First-principles data

crystal	symmetry	theory	result
magnesium gallium fluoride MgGaF5	C2221	r²SCAN + SOC	valence spin splitting 14 meV; conduction spin splitting 0.00 meV
lanthanum silver titanium oxide La2Ag2Ti3O10	I4/mmm	r²SCAN + SOC	valence spin splitting 0.00 meV; valence spin splitting coefficient α 0.00 eV Å; conduction spin splitting 0.00 meV; conduction spin splitting coefficient α 0.00 eV Å
TlTaCl6	C2/c	r²SCAN + SOC	valence spin splitting 0.00 meV; valence spin splitting coefficient α 0.00 eV Å; conduction spin splitting 0.00 meV; conduction spin splitting coefficient α 0.00 eV Å
cesium magnesium zinc chloride Cs2MgZnCl6	R-3m	r²SCAN + SOC	valence spin splitting 0.00 meV; valence spin splitting coefficient α 0.00 eV Å; conduction spin splitting 0.00 meV; conduction spin splitting coefficient α 0.00 eV Å
Cu2InAlSeS3	P1	r²SCAN + SOC	valence spin splitting 2 meV; valence spin splitting coefficient α 0.06 eV Å; conduction spin splitting 1 meV; conduction spin splitting coefficient α 0.12 eV Å
C7H3NO6U	P212121	r²SCAN + SOC	valence spin splitting 14 meV; conduction spin splitting 4 meV
C2H6N4NaO4P	C2/c	r²SCAN + SOC	valence spin splitting 0.00 meV; valence spin splitting coefficient α 0.00 eV Å; conduction spin splitting 0.00 meV; conduction spin splitting coefficient α 0.00 eV Å
radium strontium gallium oxide RaSrGa4O8	Imm2	r²SCAN + SOC	valence spin splitting 1 meV; conduction spin splitting 0.00 meV
P2S3 (diphosphorus trisulfide)	P21/c	r²SCAN + SOC	valence spin splitting 0.00 meV; valence spin splitting coefficient α 0.00 eV Å; conduction spin splitting 0.00 meV; conduction spin splitting coefficient α 0.00 eV Å
magnesium cadmium telluride MgCdTe2	P3m1	r²SCAN + SOC	valence spin splitting 0.00 meV; conduction spin splitting 19 meV
Ac3O4Br	Cmcm	r²SCAN + SOC	valence spin splitting 0.00 meV; valence spin splitting coefficient α 0.00 eV Å; conduction spin splitting 0.00 meV; conduction spin splitting coefficient α 0.00 eV Å
K2Mo2O5(C2O4)2·2H2O	P21/c	r²SCAN + SOC	valence spin splitting 0.00 meV; valence spin splitting coefficient α 0.00 eV Å; conduction spin splitting 0.00 meV; conduction spin splitting coefficient α 0.00 eV Å
BaSn2O2(OH)2	P21/m	r²SCAN + SOC	valence spin splitting 0.00 meV; valence spin splitting coefficient α 0.00 eV Å; conduction spin splitting 0.00 meV; conduction spin splitting coefficient α 0.00 eV Å
rubidium palladium fluoride Rb2PdF6	Fm-3m	r²SCAN + SOC	valence spin splitting 0.00 meV; valence spin splitting coefficient α 0.00 eV Å; conduction spin splitting 0.00 meV; conduction spin splitting coefficient α 0.00 eV Å
tetragonal barium dicarbide	-	r²SCAN + SOC	valence spin splitting 0.00 meV; valence spin splitting coefficient α 0.00 eV Å; conduction spin splitting 0.00 meV; conduction spin splitting coefficient α 0.00 eV Å
lithium molybdenum chloride LiMo6Cl13	P-1	r²SCAN + SOC	valence spin splitting 0.00 meV; valence spin splitting coefficient α 0.00 eV Å; conduction spin splitting 0.00 meV; conduction spin splitting coefficient α 0.00 eV Å
Ca4AsS2Cl	I4/mmm	r²SCAN + SOC	valence spin splitting 0.00 meV; valence spin splitting coefficient α 0.00 eV Å; conduction spin splitting 0.00 meV; conduction spin splitting coefficient α 0.00 eV Å
C8H9N3O2S2	P-1	r²SCAN + SOC	valence spin splitting 0.00 meV; valence spin splitting coefficient α 0.00 eV Å; conduction spin splitting 0.00 meV; conduction spin splitting coefficient α 0.00 eV Å
sodium lutetium molybdenum oxide NaLuMo2O8	I-4	r²SCAN + SOC	valence spin splitting 0.00 meV; conduction spin splitting 0.00 meV
lanthanum niobium oxide LaNb3O9	P21/m	r²SCAN + SOC	valence spin splitting 0.00 meV; valence spin splitting coefficient α 0.00 eV Å; conduction spin splitting 0.00 meV; conduction spin splitting coefficient α 0.00 eV Å
Ca4Nb2O9	P1	r²SCAN + SOC	valence spin splitting 0.00 meV; conduction spin splitting 0.00 meV
NaLaCd2O4	I4/mmm	r²SCAN + SOC	valence spin splitting 0.00 meV; valence spin splitting coefficient α 0.00 eV Å; conduction spin splitting 0.00 meV; conduction spin splitting coefficient α 0.00 eV Å
C20H28N6O6	P-1	r²SCAN + SOC	valence spin splitting 0.00 meV; valence spin splitting coefficient α 0.00 eV Å; conduction spin splitting 0.00 meV; conduction spin splitting coefficient α 0.00 eV Å
C12H12NO2P	P21	r²SCAN + SOC	valence spin splitting 2 meV; conduction spin splitting 0.00 meV